DFT results

* InGa7P8 (space group R3m), C substituting for P (site 3 of 8), 1 in 24: HSE substitution energy 3.36 eV
* Ti6NO (space group #163): GGA-PBEsol volume 13.3 Å³ per atom
* ZrSc2S3 (space group #194), point defect V_{Sc}^×, periodic cell with 36 atoms: OFR2 density of states within about 0.4 eV of the Fermi level 0.452 states/eV per atom
* InIr8 (space group #139), point defect Co_{Ir} (next to 2 In and 10 Ir), 1 out of 24: PBEsol+DMFT largest lasting moment of a d shell in the paramagnet 0.735 μB, largest instantaneous moment of a d shell 1.629 μB
* ordered Ga0.75Al0.25As (space group #160), point defect Ga_{Al}^× (site 2 of 2), 48-atom supercell, referenced to the pure elements: GGA-PBEsol formation energy 0.24 eV
* YMg6Ca2 (space group #191): r²SCAN (remark: doubtful) density of states within about 0.2 eV of the Fermi level 0.752 states/eV per atom
* Cu2PrGe2 (space group #139): HSEsol calculated band gap 0.00 eV
* Ir2La5O12 (space group #12), point defect V_{O}^× (site 1 of 4), periodic cell with 38 atoms: BLYP (remark: doubtful: the average over energy may be far from the value at the Fermi level itself, and can even change the other way) density of states within about 0.4 eV of the Fermi level 0.420 states/eV per atom